Simulation summary

Q: What does PBEsol give for a neutral tungsten-on-titanium antisite defect (14-fold site) in WTi₃ (space group #63) (calculated in a cell of 32 atoms)?
A: The density of states within about 0.4 eV of the Fermi level is 1.498 states/eV per atom.

Task: estimate the SCAN+rVV10 result for nickel-site palladium (next to 8 Al, 4 Ir, 1 Ni and 1 Pt) in Al₄Ni₂PtIr (space group #8) (site fraction 1/8).
Answer: density of states within about 0.4 eV of the Fermi level 0.409 states/eV per atom